DFT results

Formula	Symmetry	Case	Theory	Surface energy [J/m²]
BaAg9	C2/m	(001) surface	DFT (PBEsol)	0.74
orthorhombic Ni2Si	-	(013)-oriented surface, spin-unpolarized	DFT (r2SCAN)	1.92